ZrCl4 (P-1), Br substituting for Cl (1-fold site), 1 in 24; MACE-MPA-0+D3(BJ) (machine-learned potential); energy of substitution 0.37 eV
SnGe2O6 (C2); rigid-ion Morse (force field); Debye characteristic temperature from elastic data 233.4 K
InGaSSe (P-6m2), Cl substituting for Se, 1 in 8; rVV10; lattice parameter a 3.906 Å; lattice parameter c 16.18 Å; average of the 3 shortest interatomic distances from the doping site 2.615 Å; ΔV_atom/V_atom 0.122 %
HfNbS₄ (No. 164), tantalum atom occupying a niobium lattice site, 1/4 substitution; DFT-LDA; DOS near E_F (about ±0.4 eV) 0.336 states/eV per atom
MgO (Fm-3m), (110) surface, 12.0 Å film; MS2; valence band maximum below the vacuum level 4.76 eV [measured: MgO (Fm-3m): ionisation energy 6.7 eV (MIES)]
MoTe₄W (No. 12), sheet, 1-layer; DFT-LDA (remark: doubtful: it includes the strain energy of another functional's geometry); ΔE_f -0.14 eV atom⁻¹
AlB₂Mn₂ MAB phase(100), 7.2 Å thick; DFT (PBEsol); DOS near E_F (about ±0.2 eV) 0.611 states/eV per atom; spin polarisation near the Fermi level 0.54 %; maximum local spin moment 2.249 Bohr magnetons
YScInN3, (010) film, about 7 Å thick (on the ordered crystal's own axes), with Ga for the outermost Y; HSE06 hybrid DFT; calculated minimum vertical band gap 1.352 eV
S-phase Al₂CuMg; DFT (PBEsol); DOS near E_F (about ±0.4 eV) 0.267 states/eV per atom
AlGaIn₂P₄(010) (No. 8), 4.0 Å thick; HSE06@PBE; valence band maximum below the vacuum level 6.19 eV
Cr3Si (Pm-3n), neutral Cr vacancy, 32-atom cell, Si-rich; DFT (PBEsol); E_f 2.08 eV
AsGaIn₄P₄(010) (No. 8), 6.2 Å thick; SCAN (remark: doubtful: it includes the strain energy of another functional's geometry); surface energy per unit area 0.75 J m-2
pyrite-type CdS₂; DFT (PBE); mean atomic volume 22.1 Å3/atom
EuGe2-type CaSi₂(11-20), 5.8 Å thick; DFT (PBEsol) (remark: doubtful: it includes the strain energy of another functional's geometry); surface energy per unit area 0.97 J m-2
Si₅Sn(010) (No. 44), film thickness: 11.9 Å, termination: H; r2SCAN+rVV10; valence band maximum below the vacuum level 4.40 eV
VIr3 (I4/mmm), (100) surface, 9.5 Å film; r2SCAN meta-GGA; WF 5.01 eV
MoO₆W (No. 99); MACE-MPA-0 (machine-learned potential); mean atomic volume 14.6 Å3/atom
S₂Ti (No. 164), sheet, 1-layer; DFT-LDA (remark: doubtful); DOS near E_F (about ±0.2 eV) 0.179 states/eV per atom
fcc Ti(110), 14.3 Å thick; DFT (PBEsol); WF 3.39 eV [measured: Ti (P63/mmc): work function 4.1 eV (approximate value, photoelectric threshold)]
Ag₄TaW₃ (No. 229); DFT (PBE) (remark: doubtful: the cell and its end members may not have kept one structure); formation energy referenced to the Im-3m phases of Ta₅W₃ and Ag₅W₃ 213.7 meV atom⁻¹
Al₂InSb₃ (No. 119), neutral antimony-on-aluminum antisite, 30-site supercell; DFT-LDA (remark: doubtful); calculated largest E_g near the Fermi energy 0.358 eV
NaO3Br (P213), (001) surface, 13.3 Å film; DFT-LDA (remark: doubtful: it includes the strain energy of another functional's geometry); surface energy per unit area 0.31 J m-2
CaPb (No. 123); SCAN (remark: doubtful: the cell and its end members may not have kept one structure); mixing enthalpy (reference states: Ca and Pb, both in space group Fm-3m) -757.8 meV atom⁻¹
Al₃As₅Ga₃N (No. 157); DFT (PBEsol); mass per unit volume 4.668 g/cc; nearest-neighbor distance averaged over all atoms 2.222 Å; lattice parameter a 6.653 Å; lattice parameter c 6.299 Å; avg. distance from N to its 4 NNs 1.961 Å; avg. distance from As to its 4 NNs 2.452 Å
CoHfNiSi₂(100) (No. 119), 3.7 Å thick; DFT (PBEsol); surface energy per unit area 2.37 J m-2
Bi6Te6Se2S, sheet; rSCAN (remark: doubtful: it includes the strain energy of another functional's geometry); ΔE_f -0.32 eV atom⁻¹
AuLi₃ (No. 225); DFT (PBE); DOS near E_F (about ±0.4 eV) 0.331 states/eV per atom
Ge₂STe(010) (No. 8), 4.0 Å thick; DFT (PBE); valence band maximum below the vacuum level 5.00 eV
C₅Ge₃Si₈ (No. 81), neutral vacancy on the silicon sublattice (4-fold site), 32-atom cell, μ_i = μ_i(pure element); DFT (PBE) (remark: doubtful: it includes the strain energy of another functional's geometry); E_f 2.03 eV
Ga4Sb3As (P-43m); DFT (PBE); mean atomic volume 28.4 Å3/atom
Mn₂Ni₅Pt (No. 123), neutral vacancy on the nickel sublattice (next to 4 Mn and 8 Ni), 32-site supercell; DFT (PBEsol); DOS near E_F (about ±0.4 eV) 1.029 states/eV per atom; spin polarisation near the Fermi level 13.19 %; total spin magnetic moment of the cell 36.62 Bohr magnetons; maximum local spin moment 3.191 Bohr magnetons
Si₇Sn (No. 38), aluminum atom occupying a tin lattice site, 1/4 substitution; r2SCAN meta-GGA; lattice parameter a 3.901 Å; b lattice parameter 7.881 Å; lattice parameter c 11.18 Å; average of the 4 shortest interatomic distances from the doping site 2.412 Å; ΔV_atom/V_atom -1.165 %